DFT results

When the reaction O-H* + SbI3 → O-SbI2* + HI (first ligand exchange) on α-cristobalite SiO2(101) with 4.9 single silanols per nm² (1.63 nm² cell) is calculated with transition-state theory on ωB97M-V//r2SCAN+rVV10 (remark: r2SCAN+rVV10 missed its lab check on barriers; a higher saddle may lie on the way; the products lie above the transition state), the log10 of the rate of crossing the barrier in s⁻¹ (from the gas at 1 Torr, per free site, 100 °C) is -3.9, the log10 of the rate of crossing the barrier in s⁻¹ (from the gas at 1 Torr, per free site, 200 °C) is -3.3, the log10 of the rate of crossing the barrier in s⁻¹ (from the gas at 1 Torr, per free site, 300 °C) is -2.8, the log10 of the rate of crossing the barrier in s⁻¹ (from the gas at 1 Torr, per free site, 400 °C) is -2.5, the log10 of the rate constant of crossing the barrier in s⁻¹ (from the adsorbed state, 100 °C) is -1.3 and the log10 of the rate constant of crossing the barrier in s⁻¹ (from the adsorbed state, 200 °C) is 1.5.

When the reaction SbH3(g) → SbH2* + H* (dissociative adsorption; SbH2 goes to the Ga atom and H to the As atom) at two bonded surface atoms (bare Ga and bare As) on bare GaAs(110) (surface cell area 1.35 nm²) is calculated with transition-state theory on ωB97M-V//r2SCAN+rVV10 (remark: r2SCAN+rVV10 missed its lab check on barriers), the log10 of the rate of crossing the barrier in s⁻¹ (from the gas at 1 Torr, per free site, 400 °C) is -2.3, the log10 of the rate of crossing the barrier in s⁻¹ (from the gas at 1 Torr, per free site, 550 °C) is -1.3, the log10 of the rate of crossing the barrier in s⁻¹ (from the gas at 1 Torr, per free site, 700 °C) is -0.7, the log10 of the rate constant of crossing the barrier in s⁻¹ (from the adsorbed state, 400 °C) is 3.5, the log10 of the rate constant of crossing the barrier in s⁻¹ (from the adsorbed state, 550 °C) is 5.2 and the log10 of the rate constant of crossing the barrier in s⁻¹ (from the adsorbed state, 700 °C) is 6.4.

When the reaction O-H* + InMe3 → O-InMe2* + CH4 (first ligand exchange) on Ge(100)-(2×1) with each dimer carrying OH on one atom and H on the other, OH always on the same side of the row (surface cell area 1.28 nm²) is calculated with transition-state theory on rev-vdW-DF2//r2SCAN+rVV10 (remark: r2SCAN+rVV10 missed its lab check on barriers), the log10 of the rate of crossing the barrier in s⁻¹ (from the gas at 1 Torr, per free site, 100 °C) is 2.0, the log10 of the rate of crossing the barrier in s⁻¹ (from the gas at 1 Torr, per free site, 200 °C) is 1.5, the log10 of the rate of crossing the barrier in s⁻¹ (from the gas at 1 Torr, per free site, 300 °C) is 1.2, the log10 of the rate of crossing the barrier in s⁻¹ (from the gas at 1 Torr, per free site, 400 °C) is 1.0, the log10 of the rate constant of crossing the barrier in s⁻¹ (from the adsorbed state, 100 °C) is 4.5 and the log10 of the rate constant of crossing the barrier in s⁻¹ (from the adsorbed state, 200 °C) is 6.4.

When the reaction O-H* + GeH4 → O-GeH3* + H2 (first ligand exchange) on hydroxylated α-Al2O3 (0001) with a bridging OH density of 15.3 nm⁻² (1.37 nm² surface cell) is calculated with transition-state theory on HSE06-D3(BJ)//r2SCAN+rVV10 (remark: r2SCAN+rVV10 missed its lab check on barriers), the log10 of the rate of crossing the barrier in s⁻¹ (from the gas at 1 Torr, per free site, 100 °C) is -21.1, the log10 of the rate of crossing the barrier in s⁻¹ (from the gas at 1 Torr, per free site, 200 °C) is -16.3, the log10 of the rate of crossing the barrier in s⁻¹ (from the gas at 1 Torr, per free site, 300 °C) is -13.1, the log10 of the rate of crossing the barrier in s⁻¹ (from the gas at 1 Torr, per free site, 400 °C) is -10.8, the log10 of the rate constant of crossing the barrier in s⁻¹ (from the adsorbed state, 100 °C) is -16.1 and the log10 of the rate constant of crossing the barrier in s⁻¹ (from the adsorbed state, 200 °C) is -10.5.

When the etch step (*N)2SiF2 + CHF3(g) → (*N)SiF3 + *N(CHF2) (CHF3 breaking the Si-N back bond; once the site has reacted with 1 HF; the site also has a dative bond to *NH2) on β-Si3N4(0001) with NH2 and NH coverages of 6.0 and 6.0 nm⁻² (1.50 nm² supercell) is calculated with transition-state theory on HSE06-D3(BJ)//r2SCAN+rVV10 (remark: r2SCAN+rVV10 missed its lab check on barriers), the log10 of the rate of crossing the barrier in s⁻¹ (from the gas at 1 Torr, per free site, 25 °C) is -51.9, the log10 of the rate of crossing the barrier in s⁻¹ (from the gas at 1 Torr, per free site, 250 °C) is -29.3, the log10 of the rate of crossing the barrier in s⁻¹ (from the gas at 1 Torr, per free site, 600 °C) is -17.0, the log10 of the rate constant of crossing the barrier in s⁻¹ (from the adsorbed state, 25 °C) is -47.9, the log10 of the rate constant of crossing the barrier in s⁻¹ (from the adsorbed state, 250 °C) is -22.6 and the log10 of the rate constant of crossing the barrier in s⁻¹ (from the adsorbed state, 600 °C) is -9.2.

We ran transition-state theory on RPBE//r2SCAN+rVV10 on the etch step CH3Cl(g) → CH3 (on 3 Ni) + Cl (on 3 Ni) (CH3Cl breaking its C-Cl bond) on Ni(111) at zero adsorbate coverage (surface unit cell of 0.83 nm²) (remark: not checked against measurements) and found that its log10 of the rate of crossing the barrier in s⁻¹ (from the gas at 1 Torr, per free site, 25 °C) is -10.4, its log10 of the rate of crossing the barrier in s⁻¹ (from the gas at 1 Torr, per free site, 250 °C) is -4.6 and its log10 of the rate of crossing the barrier in s⁻¹ (from the gas at 1 Torr, per free site, 600 °C) is -1.2.

We ran transition-state theory on rev-vdW-DF2//r2SCAN+rVV10 on the ligand transfer F* + BCl3 → Cl* + BFCl2, which hands Cl to a top Hf atom (originally bonded to 6 F; already with 2 Cl in place of as many F) on HfF4(100) (surface unit cell of 1.52 nm²) (remark: r2SCAN+rVV10 missed its lab check on barriers; other bonds change too; this method's largest rise lies between other states) and found that its log10 of the rate of crossing the barrier in s⁻¹ (from the gas at 1 Torr, per free site, 150 °C) is -5.0, its log10 of the rate of crossing the barrier in s⁻¹ (from the gas at 1 Torr, per free site, 250 °C) is -3.8, its log10 of the rate of crossing the barrier in s⁻¹ (from the gas at 1 Torr, per free site, 350 °C) is -3.0, its log10 of the rate constant of crossing the barrier in s⁻¹ (from the adsorbed state, 150 °C) is 3.6, its log10 of the rate constant of crossing the barrier in s⁻¹ (from the adsorbed state, 250 °C) is 5.0 and its log10 of the rate constant of crossing the barrier in s⁻¹ (from the adsorbed state, 350 °C) is 6.0.

When the reaction O-InCl2* + H2O → O-InCl(OH)* + HCl (co-reactant's ligand exchange; following O-H* + InCl3 → O-InCl2* + HCl; the grafted In is bonded to one O and one OH of the surface) on hydroxylated rutile SnO2(110) with 4.7 terminal and 4.7 bridging OH groups per nm² (surface cell area 1.29 nm²) is calculated with transition-state theory on HSE06-D3(BJ)//r2SCAN+rVV10 (remark: r2SCAN+rVV10 missed its lab check on barriers; sensitive to the slab's thickness; the products lie above the transition state), the log10 of the rate of crossing the barrier in s⁻¹ (from the gas at 1 Torr, per free site, 200 °C) is 0.0, the log10 of the rate of crossing the barrier in s⁻¹ (from the gas at 1 Torr, per free site, 300 °C) is 0.3, the log10 of the rate of crossing the barrier in s⁻¹ (from the gas at 1 Torr, per free site, 400 °C) is 0.5, the log10 of the rate constant of crossing the barrier in s⁻¹ (from the adsorbed state, 100 °C) is -1.2, the log10 of the rate constant of crossing the barrier in s⁻¹ (from the adsorbed state, 200 °C) is 1.7 and the log10 of the rate constant of crossing the barrier in s⁻¹ (from the adsorbed state, 300 °C) is 3.6.

When the etch step *Ga + *SbH2 + HF(g) → *Ga-F + SbH3(g) (HF turning SbH2 into SbH3; once the site has reacted with 2 HF) on GaSb (110) surface, no adsorbates (surface unit cell of 1.58 nm²) is calculated with transition-state theory on RPBE//r2SCAN+rVV10 (remark: not checked against measurements; a higher saddle may lie on the way; the reference surface relaxed to a lower form), the log10 of the rate of crossing the barrier in s⁻¹ (from the gas at 1 Torr, per free site, 25 °C) is -9.6, the log10 of the rate of crossing the barrier in s⁻¹ (from the gas at 1 Torr, per free site, 250 °C) is -4.5, the log10 of the rate of crossing the barrier in s⁻¹ (from the gas at 1 Torr, per free site, 600 °C) is -1.7, the log10 of the rate constant of crossing the barrier in s⁻¹ (from the adsorbed state, 25 °C) is -3.1 and the log10 of the rate constant of crossing the barrier in s⁻¹ (from the adsorbed state, 250 °C) is 3.3.

When the reaction NH2* + N2H4 → NHNH2* + NH3 (surface group's replacement) on amorphous Si2N2O with 1.7 NH2, 3.4 OH and 3.4 NH per nm² (1.18 nm² cell) is calculated with transition-state theory on r2SCAN+rVV10 (remark: not checked against measurements; its edge-sharing tetrahedra may be unusually reactive; one patch of a glass that a learned potential made), the log10 of the rate of crossing the barrier in s⁻¹ (from the gas at 1 Torr, per free site, 200 °C) is -4.6, the log10 of the rate of crossing the barrier in s⁻¹ (from the gas at 1 Torr, per free site, 300 °C) is -3.7, the log10 of the rate of crossing the barrier in s⁻¹ (from the gas at 1 Torr, per free site, 400 °C) is -3.1, the log10 of the rate constant of crossing the barrier in s⁻¹ (from the adsorbed state, 100 °C) is -5.9, the log10 of the rate constant of crossing the barrier in s⁻¹ (from the adsorbed state, 200 °C) is -2.1 and the log10 of the rate constant of crossing the barrier in s⁻¹ (from the adsorbed state, 300 °C) is 0.4.

When the reaction SiCl4(g) → SiCl3* + Cl* (dissociative adsorption) at neighbouring atoms of two dimers in one row (bare Si and bare Si) on otherwise H-covered Si(001)-2×1 (2.36 nm² cell) is calculated with transition-state theory on HSE06-D3(BJ)//r2SCAN+rVV10 (remark: r2SCAN+rVV10 missed its lab check on barriers), the log10 of the rate of crossing the barrier in s⁻¹ (from the gas at 1 Torr, per free site, 400 °C) is 2.0, the log10 of the rate of crossing the barrier in s⁻¹ (from the gas at 1 Torr, per free site, 600 °C) is 2.1, the log10 of the rate of crossing the barrier in s⁻¹ (from the gas at 1 Torr, per free site, 800 °C) is 2.2, the log10 of the rate of crossing the barrier in s⁻¹ (from the gas at 1 Torr, per free site, 1000 °C) is 2.3, the log10 of the rate constant of crossing the barrier in s⁻¹ (from the adsorbed state, 400 °C) is 8.9 and the log10 of the rate constant of crossing the barrier in s⁻¹ (from the adsorbed state, 600 °C) is 9.7.

When the ligand transfer F* + NbCl5 → Cl* + NbFCl4, which hands Cl to a top Al atom (originally bonded to 4 F and 2 O) on AlOF in the amorphous phase (surface unit cell of 1.39 nm²) is calculated with transition-state theory on rev-vdW-DF2//r2SCAN+rVV10 (remark: r2SCAN+rVV10 missed its lab check on barriers; a higher saddle may lie on the way; a lower path may exist; one site of one small amorphous model; the barrier may be largely the molecule's release from another site; the products lie above the transition state; the starting site has a lower form), the log10 of the rate of crossing the barrier in s⁻¹ (from the gas at 1 Torr, per free site, 250 °C) is -0.4, the log10 of the rate of crossing the barrier in s⁻¹ (from the gas at 1 Torr, per free site, 350 °C) is -0.4, the log10 of the rate constant of crossing the barrier in s⁻¹ (from the adsorbed state, 150 °C) is -3.4, the log10 of the rate constant of crossing the barrier in s⁻¹ (from the adsorbed state, 250 °C) is -0.4 and the log10 of the rate constant of crossing the barrier in s⁻¹ (from the adsorbed state, 350 °C) is 1.6.